DFT results

Within PBEsol+DMFT, SrNiTeO6 [P312] is found to have a calculated band gap of 1.69 eV.
The (110) facet of Ag1 Au4 Pt1 [Cmc2<sub>1</sub>] (slab thickness = 8.4 Å) was studied in rMS-RPBEl, where its calculated band gap equals 0.00 eV.